{"formula": "AuRuF₇", "sg": "P2₁, monoclinic", "xc": "r²SCAN+rVV10", "density [g/cm³]": 5.67, "energy above competing phases [meV/atom]": 5, "cohesive energy [eV/atom]": 3.50}